DFT results

C18H10CuN4O4 (P-1); r2SCAN+rVV10; shortest C–H bond length 1.08 Å; shortest C–O bond length 1.23 Å; shortest C–N bond length 1.32 Å; shortest C–C distance 1.33 Å; shortest Cu–N bond length 1.95 Å